First-principles data

* anatase (titanium(IV) oxide), (213) surface: DFT-r2SCAN surface energy 0.89 J/m2; vs lab value: TiO2 (anatase, I41/amd): mean surface energy = 0.74 J/m² (anhydrous surface)